Formula  Method  Remark  Result
Fd-3m MgCu2(111) on P4/mmm TiAlN2(110) [rock salt (100)]  r2SCAN+rVV10  -  work of interfacial separation 1.77 J m⁻²; d$_{min}$ (film–substrate) 2.03 angstrom; contact potential V$_{c}$ 2.01 eV
tetragonal YSi$_{2}$(001) on top of TaAs$_{2}$(20$\bar{1}$), fit 2  r2SCAN+rVV10  -  work of interfacial separation 1.65 J m⁻²; d$_{min}$ (film–substrate) 2.33 angstrom; contact potential V$_{c}$ -0.541 eV
P4/nmm BaHfN2(001) on P4mm BaTiO3(100)  r2SCAN+rVV10  -  work of interfacial separation 3.07 J m⁻²; d$_{min}$ (film–substrate) 2.07 angstrom; interface dipole barrier -4.39 eV
NiSi(001) on top of Ni$_{3}$Si(110)  r2SCAN+rVV10  -  work of interfacial separation 5.41 J m⁻²; d$_{min}$ (film–substrate) 2.27 angstrom; contact potential V$_{c}$ 0.517 eV
TmTl(110) on top of MgGeN$_{2}$(010)  r2SCAN+rVV10  this method failed a lab check: work of separation  work of interfacial separation 2.04 J m⁻²
NiSb(10$\bar{1}$1) on top of rhombohedral MoS$_{2}$(0001)  r2SCAN+rVV10  this method failed a lab check: work of separation  work of interfacial separation 1.03 J m⁻²
IrO$_{2}$(100) on top of Sb$_{2}$TeSe$_{2}$(0001)  r2SCAN+rVV10  this method failed a lab check: work of separation  work of interfacial separation 0.936 J m⁻²
P63/mmc PtSn(10-11) on P63/mmc V2AlC(10-10)  r2SCAN+rVV10  -  work of interfacial separation 2.38 J m⁻²; d$_{min}$ (film–substrate) 2.07 angstrom; contact potential V$_{c}$ 0.273 eV
Pd(111)–rock salt-structured NaCl(001) interface  r2SCAN+rVV10  this method failed a lab check: a work of adhesion's change between two substrates  work of separation (WoS) 0.580 J m⁻²; work of adhesion W$_{ad}$ (at most 2γ_metal) 0.584 J m⁻²; Young's contact angle 134 degrees
I41md TaAs(103) on I4/mcm Ta2B(101)  r2SCAN+rVV10  -  work of interfacial separation 3.34 J m⁻²; d$_{min}$ (film–substrate) 2.25 angstrom; contact potential V$_{c}$ 1.24 eV
CuSbS$_{2}$(001) on top of Sr$_{3}$Ti$_{2}$O$_{7}$(001)  r2SCAN+rVV10  -  work of interfacial separation 0.586 J m⁻²; d$_{min}$ (film–substrate) 1.94 angstrom; interface dipole barrier 1.53 eV
AlP(110) on top of Ge(110)  r2SCAN+rVV10  -  work of interfacial separation 2.22 J m⁻²; d$_{min}$ (film–substrate) 2.39 angstrom; interface dipole barrier -0.208 eV
P4/nbm BaAl2Te4(100) on P42/mnm TiO2(110)  r2SCAN+rVV10  -  work of interfacial separation 0.242 J m⁻²; d$_{min}$ (film–substrate) 2.89 angstrom; interface dipole barrier 0.239 eV
P63/mmc Mg(0001) on Pm-3m AuZn(110)  r2SCAN+rVV10  -  work of interfacial separation 2.08 J m⁻²; d$_{min}$ (film–substrate) 2.61 angstrom; contact potential V$_{c}$ -1.17 eV
CuBSe$_{2}$(101) on top of Ba$_{3}$V$_{2}$O$_{8}$(01$\bar{1}$2)  r2SCAN+rVV10  -  work of interfacial separation 0.683 J m⁻²; d$_{min}$ (film–substrate) 1.89 angstrom; interface dipole barrier 1.47 eV
Ta(100) on top of Fe$_{2}$B(001)  r2SCAN+rVV10  -  work of interfacial separation 4.87 J m⁻²; d$_{min}$ (film–substrate) 2.14 angstrom; contact potential V$_{c}$ -1.32 eV
Al(111) on top of Ti$_{3}$O(0001)  r2SCAN+rVV10  -  work of interfacial separation 3.66 J m⁻²; d$_{min}$ (film–substrate) 2.61 angstrom; contact potential V$_{c}$ -0.531 eV
GaP(110) on top of SiC(110) (F$\bar{4}$3m)  r2SCAN+rVV10  -  work of interfacial separation 2.42 J m⁻²; d$_{min}$ (film–substrate) 1.89 angstrom; interface dipole barrier -0.255 eV
PbO(100) on top of rhombohedral CuAlO$_{2}$(11$\bar{2}$0)  r2SCAN+rVV10  -  work of interfacial separation 0.573 J m⁻²; d$_{min}$ (film–substrate) 1.82 angstrom; interface dipole barrier -0.983 eV
NiSb$_{2}$(010) on top of CoSn(20$\bar{2}$1)  r2SCAN+rVV10  -  work of interfacial separation 1.56 J m⁻²; d$_{min}$ (film–substrate) 2.41 angstrom; contact potential V$_{c}$ -0.00146 eV
SrTiN2(001) (P4/nmm)/RbLaS2(10-14) (R-3m) interface  r2SCAN+rVV10  -  work of interfacial separation 0.588 J m⁻²; d$_{min}$ (film–substrate) 2.65 angstrom; interface dipole barrier -0.787 eV
RuAl$_{2}$(001) on top of Sr$_{4}$P$_{2}$O(101)  r2SCAN+rVV10  -  work of interfacial separation 1.33 J m⁻²; d$_{min}$ (film–substrate) 2.56 angstrom; interface dipole barrier 2.90 eV
BaMg$_{2}$Sb$_{2}$(0001) on top of ZnTe(110)  r2SCAN+rVV10  -  work of interfacial separation 0.505 J m⁻²; d$_{min}$ (film–substrate) 2.70 angstrom; interface dipole barrier -0.733 eV
TaIrTe$_{4}$(001) on top of CdP$_{2}$(100)  r2SCAN+rVV10  this method failed a lab check: work of separation  work of interfacial separation 0.399 J m⁻²